Computed values

RPBE//r²SCAN+rVV10 gives the removal of one surface atom as SiS(g) on originally adsorbate-free Si(100) with buckled dimer rows in p(2×2) order, with 6.8 S nm⁻² added by adsorption (1.18 nm² cell) (remark: not checked against measurements; a rebuilt layer, which a real surface needn't reach; an upper bound) a removal energy (at the easiest site found, with any ligands taken from the surface) of 3.24 eV.

r²SCAN+rVV10 gives the removal of one surface atom as RhCl3(g) on initially clean Rh(111) after adsorption of 12.1 Cl atoms per nm² (0.75 nm² cell) (remark: not checked against measurements; a rebuilt layer, which a real surface needn't reach; an upper bound; r2SCAN+rVV10's magnetism here may be an artefact) a removal energy (at the easiest site found, with any ligands taken from the surface) of 2.84 eV.

r²SCAN+rVV10 predicts that the removal of one surface atom as SiF4(g) on low quartz SiO2(0001) with 9.7 F per square nanometre plus 0.7 adsorbed HF per square nanometre (1.44 nm² cell) (remark: not checked against measurements; a rebuilt layer, which a real surface needn't reach; an upper bound) has a removal energy (at the easiest site found, with any ligands taken from the surface) of 1.83 eV.

rev-vdW-DF2//r²SCAN+rVV10 predicts that the removal of one surface atom as AlCl3(g) on Cl-substituted α-Al2O3(1-102) (initially bare, 1.6 O replaced per nm², 2 Cl per replaced O) (1.22 nm² cell) (remark: not checked against measurements; a rebuilt layer, which a real surface needn't reach; an upper bound) has a removal energy (at the easiest site found, with any ligands taken from the surface) of 4.04 eV.